defect chalcopyrite HgAl2S4: theory against experiment

Lattice constant a: measured: 5.488 Å (defect chalcopyrite, 298 K); 5.47 Å (defect chalcopyrite, 298 K); 5.506 Å (tetragonal, chalcopyrite type); 5.48 Å | calculated: PBEsol 5.508 Å; r2SCAN 5.58 Å
Density: measured: 4.11 g/cm³ (tetragonal, chalcopyrite type, X-ray density); 4.08 g/cm³ (tetragonal, chalcopyrite type); 4 g/cm³; 4.112 g/cm³ (tetragonal, chalcopyrite type, X-ray density) | calculated: HSE06 3.98 g/cm³; HSEsol 4.12 g/cm³; PBE 3.88 g/cm³; r²SCAN+rVV10 4.07 g/cm³; HSE06+D3 4.21 g/cm³; r2SCAN 3.99 g/cm³; r²SCAN+D4 4.06 g/cm³; PBEsol 4.104 g/cm³
Lattice constant c: measured: 10.26 Å (tetragonal, chalcopyrite type); 10.192 Å (tetragonal, chalcopyrite type); 10.2 Å (defect chalcopyrite, 298 K) | calculated: r2SCAN 10.23 Å; PBEsol 10.21 Å